Computed values

B2GP-PLYP-D3(BJ)//ωB97X-D3(BJ) gives the gas-phase ion-pair dissociation e⁻ + GeHF → GeH⁺ + F⁻ + e⁻ (remark: not checked against measurements) a thermochemical threshold energy at 0 K of 9.64 eV.
PBE0-D3(BJ)//ωB97X-D3(BJ) gives the gas-phase dissociative ionization e⁻ + HfCp2Cl → HfCpCl + Cp⁺ + 2 e⁻ (remark: not checked against measurements; a ground state's spin is unsure) a thermochemical threshold energy at 0 K of 12.78 eV.
PBE0-D3(BJ)//ωB97X-D3(BJ) gives the gas-phase dissociative ionization e⁻ + La(OMe) → La + OCH3⁺ (rearranged) + 2 e⁻ (remark: not checked against measurements; an atom's spin-orbit lowering may be too small) a thermochemical threshold energy at 0 K of 12.09 eV.
ωB97M-V//ωB97X-D3(BJ) gives the gas-phase dissociative ionization e⁻ + TaF4(NH2) → TaF3(NH2)⁺ + F + 2 e⁻ (remark: not checked against measurements) a thermochemical threshold energy at 0 K of 13.02 eV.
PBE0-D3(BJ)//ωB97X-D3(BJ) gives the gas-phase dissociative electron attachment e⁻ + AlH3(NHMe2) → AlH2(NHMe2) + H⁻ (remark: not checked against measurements) a thermochemical threshold energy at 0 K of 2.95 eV.
r2SCAN-D4//ωB97X-D3(BJ) gives the Ru(N2)⁺ + CO + 2e⁻ channel in electron ionization of gas-phase Ru(CO)(N2) (remark: not checked against measurements) a thermochemical threshold energy at 0 K of 10.01 eV.
ωB97M-V//ωB97X-D3(BJ) gives the gas-phase dissociative ionization e⁻ + GaMe(NHtBu) → GaMe + NHtBu⁺ (rearranged) + 2 e⁻ (remark: not checked against measurements) a thermochemical threshold energy at 0 K of 6.70 eV.
ωB97M-V//ωB97X-D3(BJ) predicts that the Co(SiH3)(CO)⁺ + CO + 2e⁻ channel in electron ionization of gas-phase Co(SiH3)(CO)2 (remark: not checked against measurements; a ground state's spin is unsure; spin-contaminated) has a thermochemical threshold energy at 0 K of 8.29 eV.
CCSD(T)//ωB97X-D3(BJ) gives the gas-phase dissociative ionization e⁻ + BMe3(NCMe) → BMe3⁺ + MeCN + 2 e⁻ (NCMe: acetonitrile) (remark: not checked against measurements) a thermochemical threshold energy at 0 K of 10.11 eV.
ωB97M-V//ωB97X-D3(BJ) predicts that the gas-phase ion-pair formation e⁻ + GaMe2(OH2) → GaMe(OH2)⁺ + CH3⁻ + e⁻ (remark: not checked against measurements) has a thermochemical threshold energy at 0 K of 8.38 eV.
ωB97M-V//ωB97X-D3(BJ) gives the gas-phase dissociative ionization e⁻ + PH2(CF3) → PH2 + CF3⁺ + 2 e⁻ (remark: not checked against measurements) a thermochemical threshold energy at 0 K of 12.07 eV.
CCSD(T)//ωB97X-D3(BJ) gives the gas-phase dissociative ionization e⁻ + (SiMeCl2)2 → SiMeCl2⁺ + SiMeCl2 + 2 e⁻ (parent molecule: 1,1,2,2-tetrachloro-1,2-dimethyldisilane) (remark: not checked against measurements) a thermochemical threshold energy at 0 K of 10.69 eV.
ωB97M-V//ωB97X-D3(BJ) predicts that the gas-phase ion-pair dissociation e⁻ + ZrF4(OH2) → ZrF3(OH2)⁺ + F⁻ + e⁻ (remark: not checked against measurements) has a thermochemical threshold energy at 0 K of 9.63 eV.
r2SCAN-D4//ωB97X-D3(BJ) gives the gas-phase dissociative ionization e⁻ + iPrCpH → C7H9 (SMILES C[CH]C1=CC=CC1) + CH3⁺ + 2 e⁻ (parent molecule: 1-isopropylcyclopentadiene) a thermochemical threshold energy at 0 K of 12.53 eV.
CCSD(T)//ωB97X-D3(BJ) predicts that the gas-phase dissociative ionization e⁻ + tBuSH → (CH3)2CSH + CH3⁺ + 2 e⁻ (parent molecule: tert-butanethiol) (remark: not checked against measurements) has a thermochemical threshold energy at 0 K of 13.35 eV.
r2SCAN-D4//ωB97X-D3(BJ) gives dissociative ionization of gaseous RuCl(OH) into Ru(OH) + Cl⁺ + 2 e⁻ by electron impact (remark: not checked against measurements) a thermochemical threshold energy at 0 K of 17.41 eV.
ωB97M-V//ωB97X-D3(BJ) gives the gas-phase dissociative ionization e⁻ + GaMe(OH2) → Ga(OH2) + CH3⁺ + 2 e⁻ (remark: not checked against measurements) a thermochemical threshold energy at 0 K of 12.43 eV.
B2GP-PLYP-D3(BJ)//ωB97X-D3(BJ) predicts that the gas-phase ion-pair formation e⁻ + Ga(SiH3)3 → Ga(SiH3)2⁺ + SiH3⁻ + e⁻ (remark: not checked against measurements) has a thermochemical threshold energy at 0 K of 7.70 eV.
CCSD(T)//ωB97X-D3(BJ) predicts that the gas-phase dissociative ionization e⁻ + BH2(SiMe3) → BH(SiMe3) + H⁺ + 2 e⁻ (remark: not checked against measurements) has a thermochemical threshold energy at 0 K of 17.86 eV.
ωB97M-V//ωB97X-D3(BJ) predicts that the gas-phase dissociative electron attachment e⁻ + LaCl3(PH3) → LaCl3⁻ + PH3 (remark: not checked against measurements) has a thermochemical threshold energy at 0 K of -0.72 eV.
CCSD(T)//ωB97X-D3(BJ) gives the Al(OH)2⁺ + OH + 2e⁻ channel in electron ionization of gas-phase Al(OH)3 (remark: not checked against measurements; a structure keeps a stray imaginary mode) a thermochemical threshold energy at 0 K of 12.81 eV.
PBE0-D3(BJ)//ωB97X-D3(BJ) predicts that the gas-phase dissociative ionization e⁻ + BH2(OSiMe3) → BH2 + OSiMe3⁺ (rearranged) + 2 e⁻ (remark: not checked against measurements) has a thermochemical threshold energy at 0 K of 12.40 eV.
PBE0-D3(BJ)//ωB97X-D3(BJ) gives the gas-phase dissociative electron attachment e⁻ + SiPhCl2 → SiPhCl + Cl⁻ (remark: not checked against measurements) a thermochemical threshold energy at 0 K of -0.11 eV.
PBE0-D3(BJ)//ωB97X-D3(BJ) gives the ionizing electron–GaCl2(NH2) collision producing GaCl2 + NH2⁺ + 2e in the gas phase (remark: not checked against measurements) a thermochemical threshold energy at 0 K of 14.64 eV.